MgMnRhPt (F-43m), (110) surface, 8.6 Å film by r2SCAN → work function 4.31 eV
β-CO2Rb(010) surface, thickness t = 22.6 Å by TASK → work function 3.49 eV